Calculated properties

At the PBEsol with a finer k-mesh on r2SCAN+rVV10 geometries level, a shorted capacitor of polar (Pca21) Hf0.5Zr0.5O2 (111) between Ru(0001) electrodes (6 cation planes thick, ordered alloy, hcp Ru strained to fit the film, abrupt single-domain model, polarization counted from cubic fluorite, with Nb in place of the metal of the electrode's first plane at its top interface) (remark: not checked against measurements) shows an energy difference between the polarities (polarized up minus down) of 0.19 J/m².

At the PBEsol with a finer k-mesh on r2SCAN+rVV10 geometries level, a shorted capacitor of polar (Pca21) Hf0.5Zr0.5O2 (111) between Pt(111) electrodes (6 cation planes thick, ordered alloy, fcc Pt strained to fit the film, abrupt single-domain model, polarization counted from cubic fluorite, with W in place of all the outermost cations and 1 O added for each outermost cation at its top interface) (remark: not checked against measurements; an electrode reconstructed) shows an energy difference between the polarities (polarized up minus down) of 0.03 J/m².

At the spin-polarized r2SCAN+rVV10 on geometries relaxed without spin level, a shorted capacitor of polar (Pca21) Hf0.5Zr0.5O2 (001) between Ti-ended TiN(111) electrodes (8 cation planes thick, ordered alloy, rock-salt TiN strained to fit the film, abrupt single-domain model, polarization counted from cubic fluorite, with Mo in place of the metal of the electrode's first plane at its top interface) (remark: not checked against measurements) shows an energy difference between the polarities (polarized up minus down) of -1.09 J/m².

According to PBEsol with a finer k-mesh on r2SCAN+rVV10 geometries, a shorted capacitor of polar (Pca21) Hf0.5Zr0.5O2 (001) between Mo(110) electrodes (8 cation planes thick, ordered alloy, bcc Mo strained to fit the film, single domain, polarization counted from cubic fluorite, with Sn in place of all the outermost cations at its top interface) (remark: not checked against measurements; an interface reacted) has an energy difference between the polarities (polarized up minus down) of -0.78 J/m².